formula; symmetry; method; result
K2CdGeSe4; I-4, tetragonal; r2SCAN+rVV10 shifted to the HSE06 gap; "n∞ 2.27; electronic contribution to the dielectric constant 5.17; 589 nm refractive index 2.45; birefringence Δn at long wavelengths 0.170; refractive-index anisotropy at 589 nm 0.167; photon energy at which the direct absorption coefficient reaches 1 μm⁻¹ 2.60 eV"
Pa2OF8; C2/m, monoclinic; r2SCAN shifted to the HSE06 gap; "n∞ 1.67; electronic contribution to the dielectric constant 2.79; 589 nm refractive index 1.70; birefringence Δn at long wavelengths 0.181; refractive-index anisotropy at 589 nm 0.195; Abbe number 40"
K2TeSe2; Cmc2_1, orthorhombic; r2SCAN+rVV10 shifted to the HSE06 gap; "n∞ 2.76; electronic contribution to the dielectric constant 7.59; 589 nm refractive index 3.24; birefringence Δn at long wavelengths 1.092; refractive-index anisotropy at 589 nm 1.686; photon energy at which the direct absorption coefficient reaches 1 μm⁻¹ 1.47 eV"
Sr4BiI5; C2/m, monoclinic; r2SCAN shifted to the HSE06 gap + SOC; "n∞ 2.12; electronic contribution to the dielectric constant 4.49; 589 nm refractive index 2.30; birefringence Δn at long wavelengths 0.047; refractive-index anisotropy at 589 nm 0.044; photon energy at which the direct absorption coefficient reaches 1 μm⁻¹ 1.76 eV"